Simulation summary

Calculations on Ag2Pd7Sn3 (space group P3m1) with PBEsol yield a density of states within about 0.4 eV of the Fermi level of 0.406 states/eV per atom. Calculations on B2 MnNi (+2.4% (110) biaxial strain) with PBE+rVV10L (remark: not the ground state) yield a density of states within about 0.4 eV of the Fermi level of 0.830 states/eV per atom and a largest spin moment on one atom of 3.472 μB. Calculations on luberoite (Pt5Se4) (-3% (001) biaxial strain) with r²SCAN yield a density of states within about 0.4 eV of the Fermi level of 0.285 states/eV per atom, an energy relative to the unstrained cell of 27.75 meV/atom and a mean in-plane stress, positive in tension of -8.203 GPa. Calculations on ordered Sn0.75Si0.75Ge0.5C (space group P3m1, No. 156) (at p = 20 GPa) with PBEsol yield a density of states within about 0.4 eV of the Fermi level of 0.148 states/eV per atom. With LDA, we obtain for TaHfW2N4 (space group Pmm2) (Pmm2 order with 22% unlike pairs) a density of states within about 0.4 eV of the Fermi level of 0.259 states/eV per atom and an energy relative to the Pmm2 order with 44% unlike pairs of 51.25 meV/atom. With r²SCAN, we obtain for Ag10Cu2Sn3Sb (space group Pm) (+0.8% uniaxial strain along [010]) a density of states within about 0.4 eV of the Fermi level of 0.248 states/eV per atom, an energy relative to the unstrained cell of 0.276 meV/atom and a uniaxial stress, positive in tension of 0.548 GPa. With PBE, we obtain for HfTi2N3 (space group C2/m, No. 12) (-1.5% (001) biaxial strain) a density of states within about 0.4 eV of the Fermi level of 0.386 states/eV per atom, an energy relative to the unstrained cell of 7.915 meV/atom and a mean in-plane stress, positive in tension of -8.334 GPa. Calculations on TaHfC2 (space group C2/m, No. 12) with r²SCAN (remark: doubtful) yield a density of states within about 0.4 eV of the Fermi level of 0.260 states/eV per atom. Calculations on ordered W0.75Mo0.25S0.5Te1.5 (space group Pm, No. 6) with PBEsol yield a density of states within about 0.4 eV of the Fermi level of 0.316 states/eV per atom. With PBE, we obtain for Co3ZnN (space group Pm-3m) (spins alternating (111) planes) a density of states within about 0.4 eV of the Fermi level of 1.149 states/eV per atom, a largest spin moment on one atom of 0.413 μB and an energy relative to the ferromagnetic start of 33.04 meV per Co atom. With r²SCAN, we obtain for Al3B5As8 (space group Pm) a density of states within about 0.4 eV of the Fermi level of 0.191 states/eV per atom. With WC, we obtain for Sr3VMoO7 (space group I4mm, No. 107) a density of states within about 0.4 eV of the Fermi level of 0.330 states/eV per atom and a spin polarisation near the Fermi level of 28.43 %.